Computed values

formula; symmetry; case; lab value; method; remark; result
tetragonal RbSiO; I4/mmm, no. 139; -; -; r²SCAN; -; "optical reflectance for 589 nm light 46.13 %; index of refraction at 589 nm 2.291; k at 589 nm 2.486; index of refraction at 193 nm 0.813; k at 193 nm 0.675"
orthorhombic tantalum zirconium titanium nitride (TaZr2TiN2); Amm2, no. 38; -; -; PBEsol; -; "optical reflectance for 589 nm light 50.89 %; index of refraction at 589 nm 3.356; k at 589 nm 2.891; index of refraction at 193 nm 1.838; k at 193 nm 2.148"
Sr2Co2GeSi; P4mm; on the lattice of Sr2Rh2GeSi; -; r²SCAN; -; "optical reflectance for 589 nm light 36.64 %; index of refraction at 589 nm 1.836; k at 589 nm 1.883; index of refraction at 193 nm 1.496; k at 193 nm 1.297"
tetragonal Nb5Mn3 intermetallic; P4/mmm, no. 123; -; -; PBEsol; -; "optical reflectance for 589 nm light 67.81 %; index of refraction at 193 nm 0.884; k at 193 nm 3.010"
trigonal AuAgPd6In4 intermetallic; P3m1, no. 156; in the AuAgCu6In4 lattice; -; r²SCAN; -; "optical reflectance for 589 nm light 63.52 %; index of refraction at 589 nm 1.539; k at 589 nm 3.229; index of refraction at 193 nm 1.562; k at 193 nm 1.611"
orthorhombic scandium manganese boride (ScMn2B6); Immm, no. 71; -; -; PBEsol; -; "optical reflectance for 589 nm light 52.32 %; index of refraction at 589 nm 2.678; k at 589 nm 2.990; index of refraction at 193 nm 1.782; k at 193 nm 2.230"
tetragonal VAg8 intermetallic; I4/mmm, no. 139; -; -; TASK; -; "optical reflectance for 589 nm light 76.38 %; index of refraction at 589 nm 1.597; k at 589 nm 4.506; index of refraction at 193 nm 1.026; k at 193 nm 1.519"
trigonal rubidium copper scandium fluoride (RbCuScF6); P312, no. 149; in the RbCuAlF6 lattice; -; PBEsol; -; "optical reflectance for 589 nm light 4.940 %; index of refraction at 589 nm 1.572; k at 589 nm 0.000; index of refraction at 193 nm 1.593; k at 193 nm 0.036"
tetragonal NiAuSn4 intermetallic; P4/mmm, no. 123; in the NiAuIn4 lattice; -; r²SCAN; -; "optical reflectance for 589 nm light 69.77 %; index of refraction at 589 nm 2.933; k at 589 nm 4.832; index of refraction at 193 nm 1.026; k at 193 nm 2.101"
NbRh2Zn; I4/mmm; +1.8% shear strain between [001] and [110]; -; r²SCAN; -; "optical reflectance for 589 nm light 54.49 %; index of refraction at 589 nm 4.704; k at 589 nm 2.969; index of refraction at 193 nm 1.144; k at 193 nm 2.455"
tetragonal CeAu2Ga2 intermetallic; I4/mmm, no. 139; in the CeAu2Si2 lattice; -; PBEsol; -; "optical reflectance for 589 nm light 62.20 %; index of refraction at 589 nm 1.839; k at 589 nm 3.376; index of refraction at 193 nm 1.273; k at 193 nm 2.294"
trigonal Al2Ga2N3As; P3m1, no. 156; -; -; r²SCAN; -; "optical reflectance for 589 nm light 13.14 %; index of refraction at 589 nm 2.074; k at 589 nm 0.321; index of refraction at 193 nm 2.198; k at 193 nm 1.779"
Zr2Al3; Fdd2; -3% biaxial strain in the (001) plane; -; MS-B86bl; -; "optical reflectance for 589 nm light 51.47 %; index of refraction at 589 nm 3.609; k at 589 nm 2.916; index of refraction at 193 nm 1.598; k at 193 nm 2.773"
Th2FeSnN2As2; P-4m2; -; -; PBEsol; -; "optical reflectance for 589 nm light 43.23 %; index of refraction at 589 nm 4.232; k at 589 nm 1.563; index of refraction at 193 nm 1.264; k at 193 nm 2.389"
monoclinic mercury bismuth iodide (Hg3BiI3); Pm, no. 6; -; -; r2SCAN+rVV10; -; "optical reflectance for 589 nm light 30.79 %; index of refraction at 589 nm 3.154; k at 589 nm 0.986; index of refraction at 193 nm 1.601; k at 193 nm 1.632"
trigonal titanium niobium sulfide (TiNb3S8); P-3m1, no. 164; -; -; r2SCAN+D3(BJ); -; "optical reflectance for 589 nm light 38.31 %; index of refraction at 589 nm 2.266; k at 589 nm 2.007; index of refraction at 193 nm 1.736; k at 193 nm 2.161"
D022 NbAl3; I4/mmm; -; -; PBEsol; -; "optical reflectance for 589 nm light 52.97 %; index of refraction at 589 nm 4.678; k at 589 nm 2.747; index of refraction at 193 nm 1.260; k at 193 nm 3.273"
tetragonal cadmium lead phosphide (CdPbP2); P-4m2, no. 115; -; -; LDA; -; "optical reflectance for 589 nm light 34.39 %; index of refraction at 589 nm 3.268; k at 589 nm 1.306; index of refraction at 193 nm 1.054; k at 193 nm 2.291"
orthorhombic Zn2SeTe; Pmmn, no. 59; -; -; OFR2; -; "optical reflectance for 589 nm light 36.88 %; index of refraction at 589 nm 4.021; k at 589 nm 0.519; index of refraction at 193 nm 1.023; k at 193 nm 1.931"
monoclinic indium titanium fluoride (In2TiF6); C2/m, no. 12; -; -; PBEsol; -; "optical reflectance for 589 nm light 17.64 %; index of refraction at 589 nm 2.333; k at 589 nm 0.471; index of refraction at 193 nm 1.279; k at 193 nm 1.241"
hexagonal molybdenum tantalum sulfide (MoTaS4); P-6m2, no. 187; -; -; revTPSS; -; "optical reflectance for 589 nm light 33.61 %; index of refraction at 589 nm 3.659; k at 589 nm 0.581; index of refraction at 193 nm 2.042; k at 193 nm 2.117"
Pb2GeO4; I4/mmm; -; -; HSE06+BSE; -; "optical reflectance for 589 nm light 21.77 %; index of refraction at 589 nm 2.749"
Y2Pt4ZnGa3; P-4m2; -; -; mBEEF; -; "optical reflectance for 589 nm light 62.48 %; index of refraction at 589 nm 1.851; k at 589 nm 3.407; index of refraction at 193 nm 1.449; k at 193 nm 1.799"
orthorhombic manganese boride (MnB4); Pnnm, no. 58; -; -; vdW-DF2; -; "optical reflectance for 589 nm light 43.70 %; index of refraction at 589 nm 4.549; k at 589 nm 1.236; index of refraction at 193 nm 2.127; k at 193 nm 1.882"
tetragonal NaHSe; P4/nmm, no. 129; -; -; HSE06+D3(BJ); -; "optical reflectance for 589 nm light 9.903 %; index of refraction at 589 nm 1.918; k at 589 nm 0.000; index of refraction at 193 nm 2.477; k at 193 nm 0.855"
post-perovskite MgSiO3; -; -; MgSiO3 (clinoenstatite, P21/c): refractive index 1.66 (at 589 nm); PBEsol; -; "optical reflectance for 589 nm light 9.168 %; index of refraction at 589 nm 1.869; k at 589 nm 0.000; index of refraction at 193 nm 2.096; k at 193 nm 0.155"
tetragonal strontium titanium iron oxide (Sr3TiFe2O9); P4/mmm, no. 123; -; -; rSCAN; -; "optical reflectance for 589 nm light 35.38 %; index of refraction at 589 nm 2.774; k at 589 nm 1.712; index of refraction at 193 nm 1.398; k at 193 nm 0.788"
hexagonal ScAuGa intermetallic; P-6m2, no. 187; -; -; OFR2; -; "optical reflectance for 589 nm light 50.76 %; index of refraction at 589 nm 2.765; k at 589 nm 2.879; index of refraction at 193 nm 1.409; k at 193 nm 2.203"
orthorhombic ScB4N5; Imm2, no. 44; -; -; MS2; -; "optical reflectance for 589 nm light 18.24 %; index of refraction at 589 nm 2.484; k at 589 nm 0.121; index of refraction at 193 nm 3.010; k at 193 nm 1.130"
tetragonal Ti4TaAl5 intermetallic; P4/mmm, no. 123; -; -; PBEsol; -; "optical reflectance for 589 nm light 49.44 %; index of refraction at 589 nm 2.999; k at 589 nm 2.781; index of refraction at 193 nm 1.692; k at 193 nm 2.840"
TiCoSi; Pnma; +2% uniaxial strain along [100]; -; PBEsol; -; "optical reflectance for 589 nm light 57.14 %; index of refraction at 589 nm 3.666; index of refraction at 193 nm 1.789; k at 193 nm 1.842"
tetragonal calcium manganese oxide (CaMnO2); P4/mmm, no. 123; -; -; r²SCAN; not the ground state; "optical reflectance for 589 nm light 14.21 %; index of refraction at 589 nm 1.798; k at 589 nm 0.745; index of refraction at 193 nm 1.721; k at 193 nm 0.864"